{"formula": "Zn2Sn3MgO6", "sg": "Pm, no. 6", "case": "-1.5% equibiaxial strain in (001)", "xc": "MACE-MPA-0+D3(BJ) (machine-learned potential)", "E_strained − E_unstrained [meV atom⁻¹]": 2.176, "average in-plane stress (tensile positive) [GPa]": -1.526}
{"formula": "MnTe", "case": "sheet", "xc": "DFT-LDA", "net spin moment [Bohr magnetons per atom]": 0.70}
{"formula": "Ga2Si2O7", "sg": "Fd-3m, no. 227", "case": "external pressure of 6 GPa", "xc": "HSE06@PBE", "theoretical bandgap [eV]": 3.45}
{"formula": "alpha-lithium aluminate", "case": "under uniaxial strain of +0.5% in the [0001] direction", "xc": "rigid-ion Morse (force field)", "remark": "without LO-TO splitting", "maximum zone-center phonon frequency (no LO-TO splitting) [1/cm]": 845}